Simulation summary

Crystal  Symmetry  System  Theory  Remark  Energy relative to the Imm2 ordering [meV/atom]
MgCd₂Zn₂O₅  Cc  -  SevenNet-l3i5+D3(BJ) (machine-learned potential)  -  4.712
Ba₅Sr₃Ca₂Zn₂  I4mm  ordering with I4mm symmetry, 53% of pairs unlike  HSE12s+SOC  doubtful: it includes the strain energy of another functional's geometry  11.67